First-principles data

According to r²SCAN, InGa5Sb6 [P-4m2] has a frequency of the lowest Γ-point optical mode (negative values denote imaginary frequencies) of 37.00 1/cm, an average lattice thermal conductivity at 300 K of 17.01 W/(m·K), a κ_lat ⊥ c at 300 K of 18.95 W/(m·K), a c-axis κ_lat at 300 K of 13.13 W/(m·K) and a Tr(κL)/3 at 300 K with zero isotopic mass variance of 17.26 W/(m·K).
At the r2SCAN+D4 level, CaHN [No. 62] shows a frequency of the lowest Γ-point optical mode (negative values denote imaginary frequencies) of 140.7 1/cm, an orientationally averaged electronic relative permittivity εr,∞ of 4.359 and a direction-averaged n(0) of 2.088.
According to GGA-PBEsol, Zn₂HgCdS₄ [No. 111] ([110], [001] shear strain component = +3.6%) has a frequency of the lowest Γ-point optical mode (negative values denote imaginary frequencies) of 41.23 1/cm.
At the PET-MAD-S 1.6 (machine-learned potential) level, AuCs₄HCl₂ [No. 10] (+1% [010] uniaxial strain) shows a frequency of the lowest Γ-point optical mode (negative values denote imaginary frequencies) of 24.59 1/cm.
According to r²SCAN, CaIrSn [P4/nmm] (+3% biaxial strain in the (001) plane, other dimensions held) has a frequency of the lowest Γ-point optical mode (negative values denote imaginary frequencies) of 77.08 1/cm.
At the r²SCAN level, Cu₃BaO₄ [No. 65] (biaxial ε∥ = +2%, (010) plane) shows a frequency of the lowest Γ-point optical mode (negative values denote imaginary frequencies) of 100.4 1/cm.
According to PET-MAD-S 1.6 (machine-learned potential), MgAu2ZnSn [P3m1] has a frequency of the lowest Γ-point optical mode (negative values denote imaginary frequencies) of 38.88 1/cm.
At the HSE level, Ca2PdAu [Fm-3m] shows a frequency of the lowest Γ-point optical mode (negative values denote imaginary frequencies) of 48.84 1/cm.
According to r2SCAN+rVV10, HfTiSSe₃ [No. 156] (under an applied pressure of 0.5 GPa) has a frequency of the lowest Γ-point optical mode (negative values denote imaginary frequencies) of 27.27 1/cm.
At the GGA-PBEsol level, SnAl₂ZnAs₄ [No. 121] shows a frequency of the lowest Γ-point optical mode (negative values denote imaginary frequencies) of 74.27 1/cm.
At the r²SCAN level, Zn₅MgS₄Se₂ [No. 156] ((0001) in-plane biaxial strain of +2%, no out-of-plane cell relaxation) shows a frequency of the lowest Γ-point optical mode (negative values denote imaginary frequencies) of 37.06 1/cm, an orientationally averaged electronic relative permittivity εr,∞ of 5.389, a direction-averaged n(0) of 2.321 and a double refraction (ne − no) of -0.023.
According to HSE, Ru₃Ti₂Zr [No. 123] has a frequency of the lowest Γ-point optical mode (negative values denote imaginary frequencies) of 109.2 1/cm.
At the HSE06+D3 level, CsH2I [Pmmn] shows a frequency of the lowest Γ-point optical mode (negative values denote imaginary frequencies) of -173.1 1/cm.
According to HSE, Fe3Al [Fm-3m] (+2.4% biaxial strain in the (111) plane) has a frequency of the lowest Γ-point optical mode (negative values denote imaginary frequencies) of 194.6 1/cm.
According to GGA-PBEsol, In₄CuNi [No. 123] has a frequency of the lowest Γ-point optical mode (negative values denote imaginary frequencies) of 74.10 1/cm.
According to GGA-PBEsol, Mo₂TiSiC₄ [No. 156] has a frequency of the lowest Γ-point optical mode (negative values denote imaginary frequencies) of 111.7 1/cm.